First-principles data

DFT (PBEsol) predicts that the band of the O-H stretch of hydrogen-bonded OH bonded to Si (the higher in wavenumber of 2 such; one mode per cell) at the reacting site before the step O-H* + SiMe3(OMe) → O-SiMe2(OMe)* + CH4 on amorphous SiO2 with 4.1 OH per nm² (1.5 nm² cell) (remark: not checked against measurements; one small patch, and a learned potential made the glass) has an IR band intensity per simulation cell (electric field along the surface normal) of 1.0 km/mol.